Calculated properties

Task: estimate the r2SCAN on HSE06 geometries result for a complex of Hf-site Ta and Hf-site Y (Ta(Hf)–Y(Hf)) in ferroelectric orthorhombic HfO₂ (charge +1, spin 1/2, about C1 symmetry, nucleus: O with 3 Hf at 2.09 to 2.17 Å and 1 Y at 3.04 Å, 2.7 Å from the atom with the most spin) (remark: the electron may be partly the host's own).
Answer: quadrupole coupling eQVzz/h of ¹⁷O 0.93 MHz and net spin on the atom (in its Voronoi cell) 0.065 electrons

Q: What does B3LYP-D4/C-PCM give for the second transition structure for H₂O₂ oxidation of the Ga-As bond in water, Ga(OH)₂(H₂O)-AsH₂ cluster representing GaAs (1 further explicit water, etchant at 1 mol/L, multistep oxidation; at this point: 3 H transfers)?
A: The Ga-As distance (bond to the leaving group) is 2.449 Å and the magnitude of the imaginary frequency is 1092 cm-1.

Q: What does r2SCAN on HSE06 geometries give for Al-site Cr (Cr(Al)) in α-Al₂O₃ (charge +2, spin 1/2, about C1 symmetry, nucleus: O with 3 Al at 1.88 to 2.02 Å and 1 Cr at 1.94 Å, 1.94 Å from the atom with the most spin) (remark: in a test radical the isotropic part was over 25% off the all-electron value)?
A: The isotropic ¹⁷O hyperfine coupling a is 0.32 MHz and the axial ¹⁷O hyperfine coupling b (A∥ = a + 2b) is 2.49 MHz.

Task: estimate the ωB97M-V//r2SCAN+rVV10 result for XeF₂ on clean MgO(100) (coverage 0.71 per nm², reacted: split into Xe (unbound) and 2 × F (on Mg), 2 Xe-F bonds opened) (remark: not checked against measurements; other products may be lower).
Answer: reactive adsorption energy from the gas (negative if exothermic) -1.45 eV

Task: estimate the optB86b-vdW result for a bilayer of H-MoSTe (Te-Mo-S from the bottom) on H-MoSTe (S-Mo-Te from the bottom) in AbA AcA stacking (sites lettered from the bottom, anions in capitals) (remark: not checked against measurements; sensitive to the choice of valence shells).
Answer: energy relative to AbA BaB stacking 84.19 meV per unit cell and interlayer spacing between the facing atomic planes 4.143 Å

Q: What does r2SCAN give for interstitial S diffusion in AuAl₂ (Fm3̄m, #225) (at rest S takes a site of Au and pushes that atom out, at the highest saddle for diffusion in three dimensions, S next to 2 Al and 2 Au, host Al displaced off the lattice sites)?
A: The vibrational energy ħω of S in the fixed host (lower of two modes across the path) is 44 meV and the vibrational energy ħω of S in the fixed host (higher of two modes across the path) is 47 meV.

Task: estimate the HISS result for a substitutional nitrogen impurity (N_O) in an amorphous oxide of In and Ga in the atomic ratio 1:5 (mean over sites) (remark: a learned potential made the glass; not checked against measurements, and a related check on crystals missed; a single hole may be bound too weakly).
Answer: transition level below conduction band (+1/0) 1.88 eV, transition level below conduction band (0/-1) 1.42 eV, transition level above valence band (+1/0) 2.28 eV and transition level above valence band (0/-1) 2.74 eV

Q: What does LAK on r2SCAN geometries give for B-doped GaP (F-43m, 7.7×10²⁰ cm⁻³, 3.12% of Ga sites substituted) (periodic array of neutral dopants, at the undoped r2SCAN lattice, no spin-orbit coupling) (remark: not checked against measurements)?
A: The shift of the valence band edge on doping (aligned at the host's cores) is 0.002 eV, the spectral weight kept by the valence band edge is 98 %, the share of the valence band edge on B is 0.4 %, the shift of the conduction band edge on doping (aligned at the host's cores) is -0.044 eV, the spectral weight kept by the conduction band edge is 91 % and the share of the conduction band edge on B is 2.8 %.